Relaxed structures from a DFT study of an O vacancy near the interface of HfO2/SiO2 on Si0.75Ge0.25(001) strained to Si

They can include metastable forms and reference structures, such as a clean host or a free molecule. Learned potentials proposed many of the starting structures, and made any amorphous part.

A periodic cell (Ge22H4Hf33O129Si100), relaxed in r2SCAN:
288
Lattice="10.8885 0 0 0 10.8885 0 1.0626 -0.3853 38.1647" pbc="T T T"
O 2.803 2.776 0.079
O 8.262 8.151 0.121
Si 4.013 3.868 0.227
Si 9.437 9.276 0.199
Si 1.556 1.758 0.326
Si 1.954 7.061 0.297
Si 4.014 9.402 0.282
Si 7.164 6.988 0.395
Si 7.463 1.809 0.488
Si 9.095 3.582 0.485
Ge 2.772 0.066 1.548
Si 0.192 8.139 1.5
Si 8.469 0.055 1.631
Si 5.631 2.774 1.609
Si 3.026 5.511 1.639
Ge 5.538 8.186 1.617
Ge 8.252 5.398 1.734
Ge 10.909 2.762 1.755
Si 4.24 1.383 2.94
Ge 1.506 4.217 2.992
Si 9.753 6.797 2.964
Si 1.452 9.534 2.971
Ge 6.966 9.62 2.96
Si 6.86 4.099 3.133
Si 4.282 6.819 3.105
Si 9.714 1.305 3.164
Ge 8.34 8.166 4.345
Si 5.557 0.044 4.367
Ge 2.873 2.74 4.358
Si 8.291 2.717 4.417
Si 0.146 5.51 4.429
Si 2.847 8.21 4.357
Si 0.186 -0.031 4.473
Si 5.589 5.48 4.51
Si 6.918 1.375 5.744
Si 1.504 6.864 5.745
Si 1.519 1.38 5.806
Si 4.193 4.116 5.783
Si 9.673 4.098 5.768
Si 6.975 6.84 5.821
Si 9.66 9.535 5.777
Si 4.211 9.558 5.754
Ge 5.555 2.726 7.13
Si 2.896 0.049 7.159
Ge 8.261 0.002 7.153
Si 11.032 2.751 7.165
Ge 2.836 5.493 7.159
Si 8.346 5.471 7.154
Si 5.562 8.195 7.15
Ge 11.004 8.163 7.151
Si 9.676 1.365 8.513
Ge 6.937 4.125 8.533
Ge 1.518 9.553 8.538
Si 4.219 1.395 8.564
Si 1.469 4.142 8.563
Si 4.249 6.813 8.555
Si 9.653 6.813 8.564
Si 6.861 9.544 8.565
Si 10.986 -0.006 9.888
Ge 8.29 2.692 9.927
Si 2.906 2.834 9.883
Si 8.229 8.154 9.87
Si 5.524 0.028 9.964
Si 5.568 5.464 9.956
Si 11.03 5.518 9.961
Ge 2.893 8.155 9.979
Si 1.527 1.414 11.074
Si 9.617 4.159 11.225
Si 9.553 9.511 11.224
Si 6.882 1.357 11.349
Si 6.899 6.838 11.305
Si 4.238 4.143 11.395
Si 1.494 6.851 11.416
Si 4.199 9.566 11.379
Ge 11.026 2.725 12.411
Ge 2.708 0.076 12.638
Si 8.26 -0.021 12.657
Ge 8.245 5.432 12.687
Si 10.9 8.23 12.672
Si 5.584 2.708 12.772
Si 2.92 5.543 12.807
Ge 5.635 8.235 12.777
Si 9.912 1.149 13.784
Si 0.671 10.192 13.791
Ge 1.595 3.887 13.91
Si 4.3 1.2 14.083
Si 9.73 6.727 14.051
Si 7.015 3.978 14.181
Si 4.232 6.977 14.256
Ge 7.154 9.496 14.318
Si 10.951 5.078 15.185
Si 2.682 2.284 15.309
Si 8.847 2.734 15.278
Si 5.882 5.731 15.469
Si 5.305 10.437 15.497
Si 8.332 7.757 15.616
O 9.859 3.951 15.746
Si 3.542 8.811 15.793
Si 1.658 10.277 15.818
O 7.094 6.737 15.927
O 1.812 1.042 15.966
H 0.796 5.721 16.296
O 3.073 3.224 16.576
O 8.32 2.019 16.653
H 5.653 0.208 16.79
O 5.146 5.365 16.878
O 9.047 8.033 17.084
O 3.039 8.27 17.335
O 6.59 3.498 17.896
Si 1.713 9.142 17.855
Si 7.956 2.648 18.107
Si 2.671 3.276 18.14
O 10.148 5.859 18.146
Si 5.408 4.555 18.243
O 1.159 3.897 18.28
Si 9.929 7.455 18.333
O 11.377 8.189 18.347
O 9.308 3.42 18.609
O 2.758 1.787 18.748
O 3.942 4.078 18.786
Si 10.585 4.433 18.807
O 7.498 1.508 19.139
O 2.153 10.11 19.084
O 6.055 5.442 19.433
Si 2.185 0.69 19.773
O 9.142 7.719 19.757
O 0.664 1.193 20.082
O 6.722 10.069 20.143
Si 7.589 0.543 20.421
O 10.771 4.686 20.381
O 9.188 0.253 20.593
Si 6.438 5.134 20.974
O 3.054 0.604 21.12
Si 10.458 0.999 21.23
O 7.88 4.493 21.291
Si 9.277 7.963 21.36
Hf 6.052 8.785 21.462
O 5.324 4.122 21.617
O 6.418 6.628 21.636
O 7.136 1.199 21.818
O 3.311 5.743 21.831
O 10.426 8.941 21.75
Hf 9.778 4.434 22.002
O 4.199 8.224 22.048
O 10.1 2.39 22.065
O 9.389 6.554 22.217
O 7.918 8.529 22.168
O 1.603 7.68 22.315
O 2.885 3.139 22.378
Si 3.936 4.352 22.378
O 11.09 0.256 22.525
Si 3.068 7.172 22.533
O 5.475 10.249 22.745
Hf 3.2 1.035 23.031
O 11.344 4.807 23.317
Hf 0.745 9.214 23.296
Hf 7.638 6.612 23.46
O 2.636 9.935 23.474
Hf 6.63 0.841 23.707
O 4.967 1.963 23.769
O 1.618 1.806 23.929
O 3.888 4.6 24.032
O 6.52 5.001 23.982
Hf 10.475 1.523 24.135
O 8.91 4.848 24.107
O 8.451 1.975 24.169
O 3.4 7.197 24.21
O 5.939 7.603 24.179
Hf 4.497 9.172 24.279
Hf 1.89 3.823 24.355
O 11.505 7.811 24.826
Hf 10.471 6.017 24.901
O 8.765 7.428 24.935
O 10.669 10.582 24.906
Hf 5.094 5.924 25.147
O 6.252 10.141 25.068
O 3.752 0.353 25.22
Hf 7.551 3.598 25.175
O 11.03 3.073 25.432
O 1.422 5.472 25.643
O 6.634 1.661 25.726
Hf 4.597 2.201 25.915
O 2.763 2.998 26.074
O 5.64 4.011 26.091
Hf 2.203 7.309 26.174
O 3.76 8.77 26.184
O 6.733 6.27 26.491
O 3.806 6.017 26.67
O 8.634 9.749 26.683
O 9.819 5.981 26.77
Hf 6.854 -0.258 26.931
Hf 8.333 7.572 26.937
O 1.485 0.762 27.009
O 1.319 9.107 27.029
Hf 10.553 10.402 26.956
O 8.036 3.749 27.07
Hf 3.053 10.465 27.06
O 9.95 1.436 27.194
Hf 0.968 2.7 27.323
O 4.732 0.865 27.52
O 6.522 8.804 27.724
Hf 6.542 4.901 28.051
O 1.987 6.894 28.234
O 10.012 7.933 28.174
O 7.3 1.115 28.368
O 10.421 3.901 28.367
Hf 8.907 2.482 28.541
O 2.267 3.776 28.483
O 4.936 3.638 28.588
Hf 3.409 5.453 28.65
O 8.054 6.163 28.707
Hf 9.983 5.841 28.912
O 5.254 6.364 29.015
O 2.801 9.713 29.024
O 10.647 10.319 29.037
Hf 0.867 8.498 29.139
Hf 5.626 1.861 29.371
O 0.943 1.852 29.503
Hf 5.782 8.31 29.547
O 7.321 3.454 29.563
O 5.436 10.475 29.832
O 3.75 1.497 30.053
O 11.096 6.924 30.273
O 9.303 1.874 30.438
Hf 2.373 2.954 30.362
O 2.932 5.096 30.538
O 7.397 8.185 30.523
Hf 10.918 0.477 30.747
Hf 3.63 10.353 30.68
O 9.549 4.663 30.888
O 4.415 8.456 31.046
O 0.94 9.349 31.048
O 5.861 2.502 31.399
Hf 7.944 3.235 31.554
O 1.962 0.849 31.755
O 1.062 3.681 31.804
Si 10.584 4.497 32.108
Si 7.72 8.386 32.093
O 3.504 3.364 32.232
O 7.077 4.919 32.218
Hf 11.172 7.859 32.3
O 9.89 0.076 32.433
O 2.397 7.203 32.416
O 9.179 7.823 32.358
O 7.471 9.935 32.462
Hf 2.521 5.174 32.612
Si 4.839 2.592 32.672
O 7.813 1.689 32.777
O 11.24 5.804 32.781
O 6.503 7.577 32.906
O 3.223 9.828 32.858
O 4.273 1.106 33.042
Si 8.414 0.23 33.074
Si 2.759 0.466 33.145
O 4.722 5.93 33.086
Hf 4.058 7.94 33.118
O 9.751 3.579 33.2
Si 6.372 5.923 33.233
O 5.437 3.319 34.005
O 11.189 8.718 34.088
O 1.92 0.771 34.454
O 2.437 5.176 34.574
O 7.174 5.819 34.649
O 8.256 0.051 34.697
Si 9.965 3.424 34.865
O 3.413 7.586 34.972
O 11.493 2.876 35.198
O 8.771 2.495 35.4
O 9.626 4.903 35.407
O 9.245 7.456 35.387
O 3.473 2.532 35.474
Si 5.099 2.789 35.529
Si 10.743 8.127 35.515
Si 1.94 1.953 35.575
Si 8.475 6.046 35.606
Si 2.428 6.428 35.594
Si 7.789 1.228 35.7
O 6.176 1.554 35.653
O 11.809 6.963 35.867
O 5.423 3.779 36.786
O 10.791 9.197 36.768
O 1.829 1.263 37.035
O 2.819 5.851 37.067
O 7.851 5.969 37.103
O 8.1 0.766 37.207
H 5.723 9.597 37.24
H 10.652 3.63 37.329
O 3.958 7.922 37.973

A periodic cell (Ge22H4Hf33O129Si100, charge +1, net moment 1 μB), relaxed in r2SCAN:
288
Lattice="10.8885 0 0 0 10.8885 0 1.0626 -0.3853 38.1647" pbc="T T T"
O 2.85 2.739 0.109
Si 4.054 3.839 0.221
O 8.321 8.109 0.16
Si 9.483 9.247 0.2
Si 1.595 1.726 0.321
Si 2.005 7.029 0.283
Si 4.081 9.365 0.282
Si 7.212 6.953 0.399
Si 7.507 1.776 0.477
Si 9.152 3.545 0.484
Si 0.253 8.111 1.505
Ge 2.83 0.029 1.551
Si 8.517 0.026 1.641
Si 5.685 2.747 1.614
Si 3.071 5.478 1.645
Ge 5.595 8.152 1.643
Ge 8.309 5.356 1.743
Ge 0.068 2.724 1.778
Si 4.301 1.346 2.936
Ge 1.563 4.179 2.997
Si 9.817 6.759 2.957
Si 1.524 9.491 2.976
Ge 7.027 9.584 2.971
Si 6.92 4.059 3.142
Si 4.338 6.775 3.114
Si 9.768 1.261 3.184
Si 5.616 0.009 4.386
Ge 2.938 2.702 4.374
Si 8.348 2.681 4.442
Si 0.201 5.47 4.446
Ge 8.409 8.125 4.361
Si 2.915 8.168 4.381
Si 5.652 5.439 4.524
Si 0.261 10.808 4.483
Si 1.593 1.33 5.814
Si 6.979 1.33 5.763
Si 4.264 4.07 5.795
Si 9.738 4.059 5.79
Si 1.571 6.814 5.759
Si 7.046 6.794 5.831
Si 4.29 9.513 5.776
Si 9.746 9.48 5.786
Si 2.972 0.002 7.184
Ge 8.356 -0.038 7.159
Si 0.214 2.695 7.177
Ge 5.615 2.677 7.167
Ge 2.905 5.442 7.182
Si 8.413 5.434 7.188
Ge 11.071 8.102 7.192
Si 5.662 8.158 7.18
Si 9.74 1.33 8.537
Si 4.299 1.327 8.607
Si 1.546 4.063 8.568
Ge 7.007 4.077 8.553
Si 9.728 6.749 8.621
Si 4.321 6.781 8.554
Ge 1.573 9.523 8.551
Si 7.009 9.492 8.581
Si 11.04 -0.041 9.93
Si 2.948 2.747 9.925
Si 5.696 -0.015 9.968
Ge 8.362 2.654 9.979
Si 5.634 5.422 9.961
Si 11.096 5.391 9.987
Ge 2.96 8.129 9.977
Si 8.367 8.141 9.964
Si 1.55 1.351 11.154
Si 9.709 4.044 11.329
Si 1.566 6.756 11.35
Si 6.99 6.779 11.294
Si 4.357 9.524 11.307
Si 7.018 1.295 11.432
Si 4.316 4.061 11.373
Si 9.704 9.5 11.37
Ge 2.941 0.07 12.557
Ge 11.05 2.563 12.62
Ge 8.333 5.424 12.721
Si 2.972 5.464 12.724
Ge 5.673 8.138 12.748
Si 11.106 8.142 12.704
Si 8.369 -0.068 12.842
Si 5.663 2.68 12.789
Ge 1.566 3.998 13.915
Si 1.628 9.561 13.924
Si 4.284 1.294 14.115
Si 9.75 6.807 14.084
Si 9.824 1.188 14.192
Si 7.002 4.031 14.18
Si 4.24 6.848 14.179
Ge 7.021 9.474 14.325
Si 10.931 5.173 15.245
Si 2.634 2.445 15.309
Si 3.281 8.716 15.343
Si 8.739 2.903 15.363
Si 5.843 5.702 15.445
Si 5.068 10.368 15.409
Si 0.595 0.021 15.56
Si 8.23 7.803 15.603
O 9.828 4.066 15.804
O 1.612 1.294 15.867
O 7.078 6.686 15.851
H 0.82 5.799 16.332
O 3.055 3.314 16.609
O 8.177 2.184 16.712
H 5.325 -0.115 16.82
O 2.483 8.648 16.806
O 5.098 5.428 16.862
O 8.819 8.119 17.098
Si 1.263 9.512 17.514
O 6.437 3.566 18.023
O 10.088 6.021 18.144
Si 7.843 2.773 18.188
Si 2.576 3.454 18.154
O 1.047 4.041 18.223
O 11.117 8.476 18.215
Si 5.303 4.692 18.282
Si 9.761 7.599 18.328
O 9.19 3.591 18.624
O 1.937 10.4 18.693
O 2.68 2.007 18.827
O 3.803 4.315 18.799
Si 10.491 4.58 18.807
O 7.458 1.577 19.172
O 5.972 5.607 19.434
Si 2.036 0.808 19.674
O 9.01 7.815 19.77
O 11.41 1.292 20.028
O 6.635 10.12 20.137
Si 7.513 0.582 20.433
O 10.712 4.797 20.377
O 9.103 0.265 20.612
O 2.877 0.545 21.02
Si 6.387 5.216 20.958
Si 10.368 1.048 21.216
O 7.825 4.547 21.226
Si 9.185 8.029 21.378
Hf 5.981 8.833 21.468
O 5.275 4.183 21.569
O 6.381 6.689 21.657
O 10.367 8.975 21.741
O 7.059 1.241 21.823
O 3.236 5.768 21.811
O 10.017 2.44 22.049
Hf 9.707 4.488 21.99
O 4.138 8.241 22.028
O 9.299 6.608 22.212
O 7.845 8.61 22.201
O 2.855 3.142 22.299
Si 3.88 4.376 22.332
O 1.54 7.71 22.305
O 11.033 0.3 22.492
Si 3.004 7.196 22.522
O 5.367 10.301 22.736
Hf 3.14 1.038 22.931
O 11.289 4.829 23.297
Hf 0.686 9.247 23.284
O 2.576 9.965 23.447
Hf 7.573 6.659 23.486
Hf 6.566 0.86 23.707
O 4.888 1.966 23.745
O 1.59 1.824 23.882
O 3.833 4.609 23.991
O 6.466 5.024 23.964
Hf 10.428 1.552 24.115
O 8.855 4.881 24.091
O 8.403 1.994 24.166
O 3.339 7.217 24.197
O 5.871 7.629 24.193
Hf 1.843 3.838 24.323
Hf 4.427 9.205 24.289
O 11.456 7.835 24.816
Hf 10.425 6.04 24.89
O 8.727 7.462 24.94
O 10.632 10.613 24.888
O 6.215 10.15 25.049
Hf 5.032 5.93 25.131
O 3.711 0.337 25.218
Hf 7.496 3.619 25.162
O 10.995 3.084 25.408
O 1.375 5.485 25.62
O 6.573 1.679 25.705
Hf 4.532 2.203 25.88
O 2.709 3.02 26.049
O 5.58 4.018 26.073
Hf 2.15 7.321 26.164
O 3.71 8.774 26.189
O 6.696 6.272 26.471
O 3.754 6.025 26.659
O 8.6 9.771 26.678
O 9.781 5.993 26.762
Hf 6.813 -0.25 26.915
Hf 8.292 7.587 26.937
Hf 10.517 10.425 26.941
O 1.452 0.78 27.005
O 1.273 9.121 27.025
O 7.989 3.756 27.057
Hf 3.014 10.475 27.063
O 9.921 1.457 27.183
Hf 0.931 2.718 27.305
O 4.686 0.888 27.511
O 6.496 8.808 27.712
Hf 6.501 4.914 28.038
O 1.934 6.899 28.225
O 9.964 7.938 28.179
O 7.263 1.128 28.345
O 10.383 3.912 28.357
Hf 8.869 2.494 28.528
O 2.235 3.784 28.473
O 4.898 3.657 28.594
Hf 3.368 5.468 28.641
O 8.013 6.167 28.701
Hf 9.945 5.852 28.904
O 5.214 6.38 28.998
O 2.761 9.713 29.024
O 10.612 10.331 29.026
Hf 0.824 8.508 29.13
Hf 5.592 1.876 29.35
O 0.916 1.863 29.505
Hf 5.764 8.316 29.541
O 7.288 3.464 29.555
O 5.404 10.468 29.807
O 3.726 1.497 30.054
O 11.058 6.931 30.273
O 9.266 1.873 30.427
Hf 2.352 2.959 30.35
O 2.903 5.104 30.533
O 7.377 8.186 30.526
Hf 10.891 0.484 30.735
Hf 3.605 10.351 30.671
O 9.527 4.654 30.897
O 4.401 8.457 31.047
O 0.907 9.354 31.042
O 5.846 2.492 31.392
Hf 7.92 3.231 31.542
O 1.941 0.846 31.757
O 1.05 3.681 31.804
Si 10.569 4.492 32.11
Si 7.701 8.395 32.093
O 3.496 3.37 32.226
O 7.069 4.916 32.231
Hf 11.153 7.857 32.287
O 9.874 0.083 32.43
O 2.383 7.202 32.415
O 9.162 7.837 32.371
O 7.449 9.945 32.459
Hf 2.505 5.174 32.601
Si 4.825 2.589 32.664
O 7.801 1.7 32.794
O 11.224 5.802 32.779
O 6.493 7.581 32.915
O 3.207 9.825 32.857
O 4.255 1.109 33.048
Si 8.4 0.235 33.068
Si 2.742 0.463 33.141
O 4.716 5.931 33.093
Hf 4.047 7.939 33.108
O 9.757 3.569 33.215
Si 6.365 5.927 33.239
O 5.432 3.305 34.004
O 11.197 8.698 34.094
O 1.919 0.765 34.464
O 2.428 5.165 34.571
O 8.258 0.041 34.695
O 7.175 5.822 34.659
Si 9.973 3.413 34.868
O 3.411 7.583 34.977
O 11.499 2.868 35.224
O 8.789 2.483 35.427
O 9.631 4.889 35.425
O 9.254 7.446 35.412
O 3.482 2.523 35.5
Si 5.109 2.775 35.522
Si 10.757 8.108 35.516
Si 1.948 1.945 35.579
Si 8.482 6.035 35.606
Si 2.435 6.417 35.586
Si 7.801 1.215 35.7
O 6.189 1.546 35.669
O 11.819 6.95 35.897
O 5.442 3.762 36.789
O 10.81 9.181 36.777
O 1.851 1.251 37.048
O 2.847 5.832 37.06
O 7.869 5.953 37.116
O 8.117 0.739 37.21
H 5.8 9.556 37.246
H 10.729 3.613 37.345
O 4.032 7.879 37.986
